{"compound": "TiNbAlC", "space_group": "P-6m2", "method": "r2SCAN", "optical reflectivity R at 450 nm [%]": 47, "optical reflectivity R at 550 nm [%]": 42, "optical reflectivity R at 633 nm [%]": 46, "optical reflectivity R at 650 nm [%]": 47}
{"compound": "FrNiCoF6", "space_group": "Imma", "method": "r2SCAN+U", "energy above the ground-state hull [meV/atom]": 0.0, "ρ [g/cm^3]": 5.47, "formation energy with SOC [eV atom⁻¹]": -2.460}
{"compound": "Ba6PdPt2Au", "space_group": "R3", "method": "r2SCAN", "mean Ba Bader volume [Å^3]": 36.7, "mean Pd Bader volume [Å^3]": 44.8, "mean Pt Bader volume [Å^3]": 45.7, "mean Au Bader volume [Å^3]": 48.2}
{"compound": "Ba2Pt2Sn", "space_group": "C2/c", "method": "r2SCAN", "ε2 at 0.5 eV excluding the intraband (Drude) term": 30, "ε2 at 0.75 eV excluding the intraband (Drude) term": 31, "ε2 at 1 eV excluding the intraband (Drude) term": 23, "ε2 at 1.25 eV excluding the intraband (Drude) term": 22, "ε2 at 1.5 eV excluding the intraband (Drude) term": 20, "ε2 at 2 eV excluding the intraband (Drude) term": 16}